Ni3Sn-type InTi3, Mn incorporated on the In sublattice, substitution level 1/6; DFT-PBEsol (remark: doubtful: the average over energy may be far from the value at the Fermi level itself, and can even change the other way); D(E) averaged from about 0.4 eV below to about 0.4 eV above E_F 1.269 states/eV per atom
InRh4NbMg2 in P4/mmm, #123, Ge incorporated on the In sublattice, substitution level 1/4; DFT (r2SCAN); substitutional energy 0.18 eV
Al2Ti5C2N in R-3m, #166; OFR2; D(E) averaged from about 0.4 eV below to about 0.4 eV above E_F 0.391 states/eV per atom
stannite CdCu2GeSe4, Sb incorporated on the Se sublattice, substitution level 1/16; r2SCAN+SOC (remark: doubtful: it includes the strain energy of another functional's geometry); substitutional energy 1.42 eV
Sc2Co2Zn in Immm, (100) surface, 5.9 Å film; DFT-PBEsol; electron work function 4.05 eV
ScAu2Si in Cmcm, (001) surface, 6.9 Å film; hybrid DFT (HSE06); calculated band gap 0.00 eV
In2PAs in P3m1, #156, Sb incorporated on the P sublattice (site 3 of 4), substitution level 1/12; DFT (r2SCAN); a 4.257 Å; c 27.98 Å; mean distance between the dopant and its 4 nearest neighbours 2.782 Å; relative variation of the volume per atom 1.314 %
Hf2CN4 in P-3m1, (10-11) surface, 8.5 Å film; HISS+SOC (remark: doubtful: it includes the strain energy of another functional's geometry); surface energy γ 1.02 J m-2
CrLaSe3 in Pnma, #62, (0 1 0) surface plane, 7.9 Å thick film; SOGGA; electron work function 4.42 eV
NiZrMg14 in P-6m2, #187, neutral Mg monovacancy (next to 10 Mg and 2 Zr), 32-atom simulation cell; DFT (LDA); D(E) averaged from about 0.4 eV below to about 0.4 eV above E_F 0.551 states/eV per atom
W2S3Se in Cm, sheet, 2 layers; PET-OMat-S+D3(BJ) (machine-learned potential); cleavage energy 0.55 J m-2
AuAgS4 in P2/c, Se substituting for S (site 1 of 2), 1 in 16; r2SCANh; calculated widest DOS gap near the Fermi level E_F 1.054 eV; calculated E_gap (HOMO-LUMO) 1.054 eV